SiF2NH(SiH2NH) ring (cluster model of silicon nitride) + F⁻ in water, cleavage of the Si-N bond of SiF2-NH, 3 further explicit waters, etchant at 1 mol/L, associative path by ωB97M-V/C-PCM//B3LYP-D4 (remark: this method missed its lab check; no saddle was found, so a constrained structure stands in for it) → relative Gibbs energy of TS3 (Si-N scission, 25 °C, separated reactants = 0) 2.8 kJ mol⁻¹
H3PO4 attack on a SiF3-OSi(OH)3 cluster representing SiO2 with Si–O bond rupture in aqueous medium, 1 further explicit water, etchant at 1 mol/L, associative path by ωB97M-V/C-PCM//B3LYP-D4 (remark: this method missed its lab check; in ωB97M-V/SMD it lies below a neighboring minimum, so is no barrier from that side) → Gibbs energy ΔG of transition state 3 (hydrogen transfer step) with respect to infinitely separated reactants at 25 °C 28.2 kJ mol⁻¹
reaction of aqueous OH⁻ and N(CH3)4⁺ with Si(OSiH3)(SiH3)2-H that breaks its Si-H bond (a cluster representing the native oxide on silicon), 3 further explicit waters, etchant at 1 mol/L, its parts already together, associative path by ωB97M-V/SMD//B3LYP-D4 (remark: this method missed its lab check; in ωB97M-V/SMD it lies below a neighboring minimum, so is no barrier from that side) → Gibbs energy ΔG of transition state 3 (hydrogen transfer step) with respect to infinitely separated reactants at 25 °C 15.7 kJ mol⁻¹
H3O⁺-promoted hydrolysis of the Si–N bond of the Si3N4 model cluster SiF3-N(SiH3)2 in water, 2 further explicit waters, etchant at 1 mol/L, associative path by DLPNO-CCSD(T)/CBS//B3LYP-D4 plus ωB97M-V/SMD solvation (remark: this method missed its lab check; in ωB97M-V/SMD it lies below a neighboring minimum, so is no barrier from that side) → Gibbs energy ΔG of transition state 3 (hydrogen transfer step) with respect to infinitely separated reactants at 25 °C 41.7 kJ mol⁻¹
Si–Si bond scission by aqueous HF2⁻ in SiF3-Si(SiH3)(GeH3)2 (SiGe cluster model), 3 further explicit waters, etchant at 1 mol/L, associative path by ωB97M-V/SMD//B3LYP-D4 (remark: this method missed its lab check; the vibrations don't confirm a saddle) → free energy of the third TS referenced to infinitely separated reactants (Si–Si breaks) at 25 °C 15.9 kJ mol⁻¹
the aqueous cleavage of the Si-P bond of SiH2(OH)-PH2 (a cluster model of phosphorus-doped silicon) by HF with H3O⁺, 3 further explicit waters, etchant at 1 mol/L, its parts already together, associative path by PBE0-D3(BJ)/SMD//B3LYP-D4 (remark: this method missed its lab check; no saddle was found, so a constrained structure stands in for it; in ωB97M-V/SMD it lies below a neighboring minimum, so is no barrier from that side) → Gibbs energy of the third activated complex (Si-O bond forming) minus the summed Gibbs energies of the individual reactants at 25 °C 14.6 kJ mol⁻¹
the aqueous cleavage of the Si-N bond of Si(NHSiH3)F2-NHSiH3 (a cluster model of silicon nitride) by HF, 3 further explicit waters, etchant at 1 mol/L, associative path by r²SCAN-D4/SMD//B3LYP-D4 (remark: this method missed its lab check) → Gibbs energy of the third activated complex (Si-O bond forming) minus the summed Gibbs energies of the individual reactants at 25 °C 9.9 kJ mol⁻¹, ΔG(separated reactants → adduct IM3) at 25 °C -7.2 kJ mol⁻¹
hydrolysis of the Si–Si bond in the SiGe cluster model SiF3-Si(GeH3)3 in aqueous solution, 3 further explicit waters, in pure water, associative path by ωB97M-V/C-PCM//B3LYP-D4 (remark: this method missed its lab check; in ωB97M-V/SMD it lies below a neighboring minimum, so is no barrier from that side) → Gibbs free energy change at 25 °C from the separated reactants to the third transition state (2 H transfers) 77.8 kJ mol⁻¹
Si–N bond cleavage in the silicon nitride cluster model Si(NH2)F2-NHSiH3 by HF with HCl in aqueous solution, 3 further explicit waters, etchant at 1 mol/L, its parts already together, associative path by r²SCAN-D4/SMD//B3LYP-D4 (remark: this method missed its lab check; in ωB97M-V/SMD it lies below a neighboring minimum, so is no barrier from that side) → Gibbs energy of the third activated complex (Si-O bond forming) minus the summed Gibbs energies of the individual reactants at 25 °C -47.6 kJ mol⁻¹
the aqueous cleavage of the Si-O bond of Si(OH)3-OC(O)CH3 (a cluster model of deposited SiO2) by HF, 3 further explicit waters, etchant at 1 mol/L, associative path by ωB97M-V/SMD//B3LYP-D4 (remark: this method missed its lab check; in ωB97M-V/SMD it lies below a neighboring minimum, so is no barrier from that side) → TS3 free energy vs. free reactants (H transfer with Si-O bond rupture, 25 °C) 9.5 kJ mol⁻¹
H3O⁺-promoted hydrolysis of the Si–N bond of the Si3N4 model cluster Si(NHSiH3)2(NH2)-NHSiH3 in water, 3 further explicit waters, etchant at 1 mol/L, associative path by ωB97M-V/SMD//B3LYP-D4 (remark: this method missed its lab check; in ωB97M-V/SMD it lies below a neighboring minimum, so is no barrier from that side) → Gibbs free energy change at 25 °C from the separated reactants to the third transition state (2 H transfers) 16.4 kJ mol⁻¹
Si–N bond cleavage in Si(NHSiH3)(NH2)2-NHSiH3 (a silicon nitride cluster model) by OH⁻ with N(CH3)4⁺ in aqueous solution, 3 further explicit waters, etchant at 1 mol/L, its parts already together, associative path by ωB97M-V/SMD//B3LYP-D4 (remark: this method missed its lab check; in ωB97M-V/SMD it lies below a neighboring minimum, so is no barrier from that side) → relative Gibbs energy of TS3 (Si-N scission, 25 °C, separated reactants = 0) 39.5 kJ mol⁻¹
the aqueous cleavage of the Ta-O bond of TaO(OH)2-OTaO(OH)2 (a cluster model of Ta2O5) by HF2⁻, no further explicit waters, etchant at 1 mol/L, a path on which the metal first binds the new group by PBE0-D3(BJ)/SMD//B3LYP-D4 (remark: this method missed its lab check; no saddle was found, so a constrained structure stands in for it; includes the metal's uptake of water; the metal may hold too few waters; with so few waters the separated reactants lie too high, so the etchant seems too reactive; forms with a further bridge, which can be much lower, were left out) → relative Gibbs energy of TS3 (Ta-O scission, 25 °C, separated reactants = 0) -51.8 kJ mol⁻¹